Simulation summary

Calculations on an atomically thin sheet of triclinic Zr3Se2S4 (space group P-1) (layer number N = 1) with r2SCAN+D3(BJ) yield a cleaving energy of 0.3 J/m^2.
With LDA, we obtain for a sheet of Sn2Ge6S3Se5 (space group Pm) (2 layers) (remark: doubtful) a cleaving energy of 0.4 J/m^2.
Calculations on an atomically thin sheet of trigonal Sn4TeS3Se4 (space group P3m1) (2 monolayers) with CHGNet 0.3.0+D3(BJ) (machine-learned potential) yield a cleaving energy of 0.4 J/m^2.
Calculations on a sheet of TiSnSe2Te2 (space group Pm) (1 layer) with r2SCAN+D3(BJ) yield a cleaving energy of 0.3 J/m^2.